Simulation summary

optB86b-vdW on r²SCAN geometries predicts that Pd substituting for C in hexagonal vanadium aluminum carbide (space group P6₃/mmc, #194) (remark: not checked against measurements) has a Pd impurity formation energy, referenced to bulk Pd and diamond of 5.80 eV.

HSE06 on r²SCAN geometries predicts that an In atom (bonded to 6 O; 2.45 Å from the defect) at an O vacancy (charge +2; the missing O was bonded to 2 In and 1 Ga; nearest metals Ga at 2.1 Å, In at 2.4 Å, In at 2.4 Å, Zn at 2.9 Å and In at 3.5 Å) in amorphous In-Ga-Zn-O (In:Ga:Zn = 10:1:1) (remark: such values missed their lab check, which had only other elements; a learned potential made the glass) has a C_Q(¹¹⁵In) of 104 MHz.

GGA-PBEsol predicts that Sr₄Zr₃O₁₀ in the Ruddlesden-Popper structure (epitaxial (001) film at 0% misfit strain, P21/c symmetry, axes referred to the undistorted Ruddlesden-Popper cell, a ≤ b) (remark: the same calculation in r2SCAN+rVV10 missed its lab check; the Ruddlesden-Popper cell can't hold tilts that may lower it; r2SCAN+rVV10 missed a lab check of how strain shifts anatase's soft mode) has an a-axis soft-mode frequency of 119 cm-1, a frequency of the soft mode polarized along b of 119 cm-1, a frequency of the c-polarised soft phonon of 148 cm-1, a fraction of the a-axis ionic permittivity due to the soft mode of 0.13, a soft-mode fraction of the ionic dielectric tensor component ε_ion,bb of 0.13 and a relative contribution of the soft mode to the lattice dielectric constant along c of 0.21.

GGA-PBEsol gives t-phase Hf₀.₅Zr₀.₅O₂ (P42/nmc) with 6.25% Ba (cation-site basis) and 3.12% compensating O vacancies (O-site basis) (in-plane lattice fixed to the polar phase's (111) plane at 0% biaxial strain, most stable orientation of this phase, one Hf₁₅Zr₁₅Ba₂O₆₂ special quasirandom structure) (remark: the same calculation in r2SCAN+rVV10 missed its lab check; the tetragonal cell is distorted, and is tetragonal only on average) a ΔE relative to the polar Pca2_1 film of -3.0 meV per formula unit.

r²SCAN predicts that an Ar interstitial in cubic purple plague (space group Fm3̄m, #225) (alternative low-energy site, Ar kicks out a host Al atom and occupies its site, coordinated by 4 Au and 7 Al, 0.39 Å from the nearest ideal Al position, with host Al displaced off-lattice) (remark: rough, from a coarse k-mesh) has an Ω_rel of 22.7 Å3.

HSE predicts that C on Hf's site near the interface of monoclinic HfO2(001) on amorphous SiO2 (depth 0.4 Å into m-HfO₂ measured from interface 2, 7 O neighbours) (remark: one site in one model) has an integrated spin density in charge state 0 of 0.00 μB, a C–O bond length, the shortest bond of the C atom, in charge state 0 of 1.256 Å and an IAO partial charge on C (charge state 0) of 0.81 e.

GGA-PBEsol gives perovskite BaTiO₃ with 2 Ba replaced by Ca and 2 Ti by Zr in a supercell of 8 formula units (solid solution modeled by a single SQS, zero applied stress, Cm space group, a ≤ b ≤ c in pseudocubic notation) (remark: the same calculation in PBEsol on the r2SCAN+rVV10 structure missed its lab check; its symmetry isn't settled) an ε_∞ along a of 5.55, an ε_∞ (E ∥ b) of 5.55 and an optical-frequency dielectric constant for E ∥ c of 5.13.

HSE predicts that I_ad on free-standing ML 2H-MoTe₂ (remark: such values missed their lab check) has a (0/+) CTL above the VBM of 0.20 eV, a (0/+) CTL below the CBM of 1.37 eV, a charge-state transition energy E(+1/0) on the absolute vacuum scale of -5.02 eV, a (−/0) CTL above the VBM of 0.80 eV, a (−/0) CTL below the CBM of 0.77 eV and a charge-state transition energy E(0/-1) on the absolute vacuum scale of -4.42 eV.

r²SCAN gives an O atom (bonded to 3 In and 1 Ga; 2.42 Å from the defect) at an O vacancy (charge 0; the missing O was bonded to 1 In and 2 Ga; nearest metals In at 1.5 Å, Ga at 1.8 Å, Ga at 2.5 Å, Ga at 3.0 Å and Ga at 3.6 Å) in amorphous indium-gallium oxide (1:1 In:Ga) (remark: not checked against measurements; a learned potential made the glass; with the core hole its sign may differ) an O 1s BE shift (initial state only) vs. mean O BE of the defect-free film of 0.61 eV and an initial-state ΔBE(O 1s) vs. the same atom without the defect of 0.44 eV.

HSE06 on r²SCAN+rVV10 geometries predicts that indium-doped HfO₂, antipolar orthorhombic phase (Pbca), 6.25% of cation sites doped, 1.56% of oxygen sites vacant as compensation (in-plane lattice fixed to the polar phase's (001) plane at 0% biaxial strain, most stable orientation of this phase, one Hf₃₀In₂O₆₃ special quasirandom structure) (remark: not checked against measurements) has a HOMO offset relative to the polar Pca2_1 film, with levels aligned at the anions of -0.11 eV and a conduction band edge relative to that of the polar Pca21 film, with levels aligned at the anions of 0.11 eV.

DD-PBE0 predicts that substitutional F at the O site in a-InGaZnO with In:Ga:Zn = 2:3:1 (O site, first coordination shell in the undefected structure: 2 Ga (1.84, 1.85 Å) + 1 In (2.16 Å)) (remark: a learned potential made the glass; not checked against measurements; one site in one model) has a Fermi level, counted upwards from the conduction band minimum, at which the ion takes two electrons and parts into a neutral O vacancy and a distant ion (charge +1) of 0.03 eV.

rev-vdW-DF2 predicts that a 5-layer stack of BN in Ab Bc Ab Bc Ca stacking (sites lettered from the bottom, anions in capitals) (remark: not checked against measurements; this method probably binds layers somewhat too strongly) has an interlayer binding energy E_b per interface of 21.32 meV/Å^2.

RPBE on r²SCAN geometries predicts that Ir diffusion by exchange with a vacancy in hexagonal tantalum nitride (space group P6̄m2, #187) (Ta-site species + V_Ta pair, chemical-potential range cut off by elemental precipitation or spontaneous vacancies, stability against other compounds not imposed) (remark: the same calculation in r2SCAN missed its lab check; may not be converged with the cell's size; diffusion in real samples may be far faster) has a Ta-rich activation energy for diffusion via equilibrium vacancies of 5.11 eV and a N-rich activation energy for diffusion via equilibrium vacancies of 3.22 eV.

r²SCAN gives Re on Si's site in α-Si3N4 (space group P31c) (on the 6c site with 4 N neighbours at a mean 1.74 Å) a Re–N nearest-neighbour bond length for charge -4 of 1.81 Å and a Re off-site displacement, q = -4 of 1.01 Å.

HSE06 ΔSCF on r²SCAN+rVV10 geometries gives a Cl atom (bonded to Ta; Cl-Ta 2.29 Å; one of 2 alike) of intact adsorbed TaCl5 on fluorinated m-HfO₂(1̄11) slab with 18.3 F atoms per nm² of surface (θ = 0.76 nm⁻²) (remark: not checked against measurements; the surface is metastable, as it has a lower form; partly dissociated, with a bond stretched by over 18%; a bond of the surface opens) a Cl 2p3/2 core-electron binding-energy shift relative to molecular TaCl₅ in the gas phase, Cl bound to Ta, mean over 5 atoms of -0.06 eV.

rev-vdW-DF2 gives SiH₄ adsorbate on RhSi(011) in the MnP structure type (axis setting b < a < c), Si-terminated and precovered with 12.6 Si atoms per nm² (1.58 nm² of surface per periodic cell) (remark: this method missed its lab check on clean surfaces; the search may have missed a lower arrangement of the layer) an adsorbate binding energy (negative = attractive) of -0.26 eV.

HSE06 on r²SCAN geometries gives an In atom (bonded to 6 O; 2.66 Å from the defect) at interstitial H (charge -1; as a hydroxyl; nearest metals Zn at 2.3 Å, Ga at 2.6 Å, In at 2.7 Å, In at 2.7 Å and In at 2.8 Å) in amorphous In-Ga-Zn oxide (In:Ga:Zn = 1:2:1) (remark: such values missed their lab check, which had only other elements; a learned potential made the glass; metals trap two of the electrons, and in HSE06 such forms are almost never as stable as charge +1; includes a lasting rearrangement of the glass) a C_Q(¹¹⁵In) of -283 MHz.

r²SCAN molecular dynamics gives the indium recoil atom in InGaAs₂ (indium gallium arsenide) (CuAu-ordered ZB, knock-on atom with 4 As neighbours, 144-atom box at 0 K, near-[001] recoil (≈3° off), 50° off the nearest bond, undeflected path passing 2.0 Å from the As atom 1.7 Å ahead, single 18.8 eV recoil run) a PKA kinetic energy at t = 74.12 fs of 6.85 eV, a PKA kinetic energy at t = 112.09 fs of 0.13 eV, a PKA kinetic energy at t = 166.35 fs of 0.01 eV, a PKA kinetic energy at t = 254.4 fs of 0.01 eV, a PKA kinetic energy at t = 375.89 fs of 0.02 eV and a PKA kinetic energy at t = 563.39 fs of 0.18 eV.

LAK on r²SCAN geometries gives an O atom (bonded to 2 In and 2 Zn; 3.21 Å from the defect) at interstitial H (charge +1; as a hydroxyl; nearest metals Zn at 2.5 Å, Zn at 2.5 Å, In at 2.6 Å, Zn at 2.9 Å and Zn at 2.9 Å) in amorphous indium-zinc oxide (1:1 In:Zn) (remark: such values missed their lab check; a learned potential made the glass) a ¹⁷O quadrupole coupling C_Q (eQV_zz/h) of 2.34 MHz.

r²SCAN+rVV10 gives wurtzite-type ZnS with calcium substituted on 4.17% of the cation sites (0 GPa, Zn₄₆Ca₂S₄₈ quasirandom supercell, single configuration) (remark: not checked against measurements) an electromechanical coupling coefficient k_t² of 1.1 %.

RPBE//r²SCAN+rVV10 gives the reaction Zr* + N2H4(g) → Zr(N2H4)* at a top Zr atom (originally bonded to 6 F; already out on the surface, 6.4 Å from its lattice site) on fluorinated m-ZrO₂(1̄11), F areal density 18.0 × 10¹⁴ cm⁻² (restructured surface, 1.33 nm² supercell) (remark: not checked against measurements; a state may be metastable; includes a rearrangement of the surface; the surface has many rebuilt forms, and lower ones may exist; the surface is metastable, as it has a lower form) a ligand uptake energy (negative = exothermic) of 0.52 eV.

r²SCAN predicts that CoAl (space group Pm-3m) (under a constant hydrostatic tension of 2 GPa, in shear on (110) along [001], other stresses relaxed, stress and strain counted from the hydrostatic state) (remark: run without spin, though a magnetic state lies lower at the highest stress) has a separation of the cobalt–aluminum neighbours most extended by the load when sheared to 0% strain of 2.450 Å, a separation of the cobalt–aluminum neighbours most extended by the load when sheared to 1.4% strain of 2.467 Å, a separation of the cobalt–aluminum neighbours most extended by the load when sheared to 3.5% strain of 2.494 Å, a separation of the cobalt–aluminum neighbours most extended by the load when sheared to 7% strain of 2.543 Å, a separation of the cobalt–aluminum neighbours most extended by the load when sheared to 10.5% strain of 2.597 Å and a separation of the cobalt–aluminum neighbours most extended by the load when sheared to 14% strain of 2.655 Å.

GGA-PBEsol gives the band of the antisymmetric Si-O stretch of O bonded to two Si (one mode per cell) at the reacting site before the step O-SiMe3* + BCl3 → O-BCl2* + SiMe3Cl (earlier: SiMe3(NMe2) binds at O-H and loses NMe2 as HNMe2) on Q³ α-cristobalite SiO₂(101) surface (4.9 SiOH nm⁻²) (cell covering 1.6 square nanometres) (remark: not checked against measurements; rough, from few k-points) a per-cell infrared absorption intensity summed over x and y in the surface plane of 17 km/mol.

r²SCAN molecular dynamics predicts that the recoil ejection of SiH from the surface of (0001) surface of 4H-SiC with every top-layer Si capped by a single H (kick 50° from the outward normal at a random open azimuth to the group SiH as a whole, which has 3 Si-C bonds to the surface and whose Si lies 1.49 Å below the highest atom, 0.98 nm² cell at 0 K) (remark: not checked against measurements; it probably has to squeeze past another atom) has a threshold recoil energy of 14.5 eV and a threshold recoil energy normalized to the frozen-atom removal energy of 1.41.